Simulation summary

Calculations on a single Pb adatom on Mo(110) with r²SCAN+rVV10 yield a closest Mo separation at the diffusion saddle point (lowest-barrier hop) of 2.84 Å, a vertical distance above the clean surface's outermost atom at the saddle of the minimum-barrier hop of 2.43 Å, a q_Bader at the saddle point of the easiest hop of 0.05 e and a magnitude of the Hirshfeld atomic spin population N↑ − N↓ of the adatom at the easiest hop's saddle point of 0.00 μB.